Calculated properties

HSE06 run on orthorhombic Cd6SSe5 (010) (#65), 16.8 Å thick film finished: calculated E_g^dir = 1.298 eV
r2SCAN+D3(BJ)-ATM run on La4Zr3O12 (R-3), neutral La-on-Zr antisite (site 2 of 2), 38-atom cell, from the pure elements finished: formation enthalpy = 3.97 eV
r2SCAN+rVV10 run on V2MoFe (Fm-3m), Mn substituting for Fe, 1 in 8 finished: D(E) averaged from about 0.4 eV below to about 0.4 eV above E_F = 0.518 states/eV per atom
PBEsol run on Cu2In (Fd-3m) (remark: doubtful) finished: D(E) averaged from about 0.4 eV below to about 0.4 eV above E_F = 0.279 states/eV per atom
r2SCAN+D3(BJ) run on NbMoS3Se (Pm) finished: mean spacing of neighbouring layers = 6.094 angstrom
HSE03 run on rhombohedral SnZnRh4Sc2 (#166) finished: D(E) averaged from about 0.4 eV below to about 0.4 eV above E_F = 0.217 states/eV per atom
r2SCAN run on rhombohedral AgPt3 (11-20) (#166), 6.9 Å thick film finished: D(E) averaged from about 0.2 eV below to about 0.2 eV above E_F = 1.118 states/eV per atom
HSE06 run on In9Sn2Bi (P4/mmm) finished: D(E) averaged from about 0.4 eV below to about 0.4 eV above E_F = 0.454 states/eV per atom
WC run on GaAlBAs3 (Cm), (010) surface, 7.5 Å film finished: electron affinity = 4.34 eV
optB88-vdW run on tetragonal NbLi3O4 (100) (#139), 10.2 Å thick film finished: ionization potential (IP) = 6.56 eV
PBEsol run on V2TiMoO8 (Cmm2), N substituting for O (site 3 of 4), 1 in 16 (remark: doubtful: the cell isn't fully relaxed) finished: D(E) averaged from about 0.4 eV below to about 0.4 eV above E_F = 0.481 states/eV per atom, near-E_F spin polarization = 30.66 %, total spin moment m_s of the cell = 5.511 μ_B, largest on-site spin moment = 0.954 μ_B
OFR2 run on monoclinic Ni5Ta (#12) (remark: doubtful: it includes the strain energy of another functional's geometry) finished: heat of formation = -0.23 eV per atom
HSE06 run on CuGeAsS (R3m), (11-20) surface, 7.6 Å film (remark: doubtful: it includes the strain energy of another functional's geometry) finished: specific surface energy = 0.56 J/m2
r2SCAN run on WTa4C5, (100) thin film, around 14 Å thick, {211} surface in the parent cubic setting, substitutional V on the outermost Ta sites finished: D(E) averaged from about 0.2 eV below to about 0.2 eV above E_F = 0.327 states/eV per atom, near-E_F spin polarization = 8.69 %, largest on-site spin moment = 1.052 μ_B
HSE06 run on B11 AgTi (#129), Mg substituting for Ti (Mg_Ti), 1 of 16 replaced (remark: doubtful) finished: substitutional energy = 0.80 eV
MGGAC run on Mo2SSe2Te (C2/m), sheet, 1 layer finished: calculated E_gap = 1.60 eV